Relaxed structures from a DFT study of the gas-phase protolysis Ga(C2H5)3 + CH3CH2OH → Ga(CH3CH2O)(C2H5)2 + C2H6

They can include metastable forms and fragments. Learned potentials proposed many of the starting structures.

A free molecule (6 C, 1 Ga, 15 H and 1 O atoms, singlet), relaxed in ωB97X-D3(BJ):
23
pbc="F F F"
Ga 0.089 0.449 -0.101
C -0.392 1.706 -1.527
H 0.051 2.687 -1.276
H -1.484 1.87 -1.484
C 0.039 1.255 -2.927
H -0.419 0.291 -3.198
H -0.241 1.988 -3.702
H 1.129 1.106 -2.983
C -0.248 0.57 1.835
H 0.726 0.54 2.354
H -0.774 -0.347 2.154
C -1.04 1.819 2.241
H -1.213 1.868 3.329
H -0.514 2.744 1.953
H -2.028 1.851 1.752
C 0.241 -3.089 0.275
H -0.023 -3.475 -0.722
H -0.666 -2.646 0.72
H 0.551 -3.937 0.908
C 1.35 -2.051 0.163
H 2.263 -2.527 -0.24
H 1.611 -1.68 1.175
O 0.989 -0.992 -0.699

The reactants' complex (8 C, 1 Ga, 21 H and 1 O atoms, singlet), relaxed in ωB97X-D3(BJ):
31
pbc="F F F"
Ga 0.21 -0.287 -0.448
C 0.351 -2.138 0.256
H -0.628 -2.493 0.62
H 0.599 -2.798 -0.596
C 1.415 -2.283 1.351
H 1.19 -1.642 2.22
H 1.51 -3.318 1.724
H 2.41 -1.977 0.986
C -1.389 0.308 -1.478
H -2.316 0.098 -0.915
H -1.46 -0.324 -2.382
C -1.331 1.785 -1.887
H -2.215 2.112 -2.463
H -0.443 1.994 -2.506
H -1.258 2.453 -1.01
C 1.914 0.68 -0.829
H 2.622 0.548 0.008
H 1.736 1.768 -0.917
C 2.549 0.162 -2.128
H 2.767 -0.918 -2.066
H 1.874 0.299 -2.991
H 3.498 0.668 -2.378
C -2.107 -0.194 2.277
H -3.109 -0.008 2.693
H -1.503 -0.719 3.032
H -2.213 -0.848 1.4
C -1.461 1.12 1.894
H -2.041 1.634 1.109
H -1.379 1.789 2.766
O -0.13 0.85 1.404
H 0.34 1.68 1.253
